| crystal | space group | system | experiment | method | remark | E_form [eV/atom] |
|---|---|---|---|---|---|---|
| TaN | P-62m | - | TaN (hexagonal): formation enthalpy = -252.5 kJ/mol | DFT (PBEsol) | - | -1.36 |
| ordered Sb2Se1.5Te1.5 | #6 | 2D slab, 1 layer | - | PBE+D3(BJ) | - | -0.10 |
| InAlPSb | #156 | - | - | r2SCAN meta-GGA | doubtful: it includes the strain energy of another functional's geometry | -0.33 |
| ordered Al1.5Ga0.5O3 | #146 | - | - | PBEsol+D3(BJ) | doubtful: it includes the strain energy of another functional's geometry | -2.88 |
| LiAg3 | #139 | - | - | DFT-LDA | - | -0.15 |
| Pr2InGe2 | #127 | - | - | MACE-MPA-0 (machine-learned potential) | - | -0.74 |
| ordered In0.5Ga0.5P | #38 | - | - | revTPSS | doubtful: it includes the strain energy of another functional's geometry | -0.24 |
| rhombohedral LaGaO3 | - | - | - | DFT (PBE) | - | -2.68 |
| ilmenite CdSnO3 | #148 | - | - | SevenNet-0 (machine-learned potential) | - | -1.47 |
| Mg4CoNi | C222 | - | - | MACE-MPA-0 (machine-learned potential) | - | -0.05 |
| Pt2Ni2Cd3Sn3 | #6 | - | - | DFT (PBE) | - | -0.25 |
| Li4Hf2MoWO12 | #5 | - | - | rSCAN | doubtful: it includes the strain energy of another functional's geometry | -2.67 |
| NiAs-type SnCu | - | - | - | DFT (PBE) | - | -0.03 |
| Cs2PtCl3I3 | #160 | - | - | SevenNet-l3i5 (machine-learned potential) | - | -1.11 |
| PdTiMoS6 | #8 | - | - | optB88-vdW | doubtful: it includes the strain energy of another functional's geometry | -0.92 |
| Sn2PbSi5 | Pm | - | - | SevenNet-l3i5 (machine-learned potential) | - | 0.27 |
| high-temperature tetragonal NbPO5 | - | - | - | MACE-MPA-0 (machine-learned potential) | - | -2.60 |
| InGa2P2As | #44 | - | - | revTPSS | doubtful: it includes the strain energy of another functional's geometry | -0.26 |
| Be6ZnCdO8 | Imm2 | - | - | DFT (PBEsol) | - | -2.23 |
| Pb3CdTe4 | #166 | - | - | DFT (PBE) | doubtful: it includes the strain energy of another functional's geometry | -0.44 |
| La4SO3Te2 | C222 | - | - | DFT (PBEsol) | - | -2.66 |
| Mg6SSe2Te3 | #8 | - | - | PBE+D3(BJ) | - | -1.04 |
| Zr2Nb3C2N3 | #8 | - | - | DFT (PBEsol) | - | -1.18 |
| Al3In5P2As2Sb4 | #8 | - | - | DFT (PBEsol) | - | -0.15 |